r2SCAN+rVV10 gives TlScSn2Cl8 (P-1, triclinic) an average net Bader charge per Tl atom of 0.78 e, an average net Bader charge per Sc atom of 2.01 e, an average net Bader charge per Sn atom of 1.35 e and an average net Bader charge per Cl atom of -0.69 e.
r²SCAN gives NiPtAu2 (P4mm, tetragonal) an average net Bader charge per Ni atom of 0.46 e, an average net Bader charge per Pt atom of -0.27 e and an average net Bader charge per Au atom of -0.10 e.